Compound; Space group; System; Method; Remark; Result
CaEr2Te4; P2/m; -; r²SCAN+rVV10; -; formation energy per atom -1.71 eV atom⁻¹
Al4Sb3As; P-43m; (3 3 1) facet; r²SCAN+rVV10; may be polar; surface energy per unit area 0.96 J/m^2
Ag4Hg3Sn2Se9; Cm; -; r²SCAN+rVV10; -; calculated energy band gap 0.00 eV
Ta2Nb3C4; C2/m; Zn in dilute solid solution; DFT (r2SCAN); -; "zinc heat of solution 2.42 eV; heat of solution of zinc at its solubility limit 2.49 eV; change in crystal volume on incorporating a single zinc impurity 0.4 Å^3"
Ti3Zn2Ga; Cmmm; -; DFT (r2SCAN); -; calculated energy band gap 0.00 eV
Bi8S3; R-3m; (0001) surface; DFT (r2SCAN); on (0001), next to Bi and S; "DFT-r2SCAN reaction barrier for H2 dissociation starting from the free molecule and clean surface 0.829 eV; DFT-r2SCAN transition-state energy for bond cleavage in H2 0.83 eV"
LiMgPdGa; F-43m; (1 1 1) facet; r²SCAN+rVV10; -; surface energy per unit area 1.06 J/m^2
VCr2Si6; C222; -; DFT (r2SCAN); -; "equilibrium crystal shape (ECS) elongation 1.06; flatness of the minimum-surface-energy crystal shape 1.034; area-averaged γ of the equilibrium crystal shape (ECS) 2.02 J/m^2; formation energy of a 5-nanometer particle -0.119 eV atom⁻¹; equilibrium morphology sphericity 0.95"
KCaAsO4; R-3; -; r²SCAN+rVV10; -; "density 2.98 g/cm^3; signed distance to the hull of all other phases (positive above) 30 meV/atom; E_coh 4.81 eV atom⁻¹"
ZnScGaO4; C2/m; -; r²SCAN+rVV10; -; net magnetic moment μ 0.00 μB/atom
NbS; Fm-3m; -; DFT (r2SCAN); -; formation energy per atom -0.63 eV atom⁻¹
Hf3SiO8; P-43m; -; DFT (r2SCAN); -; "density 9.20 g/cm^3; signed distance to the hull of all other phases (positive above) 69 meV/atom; E_coh 7.43 eV atom⁻¹"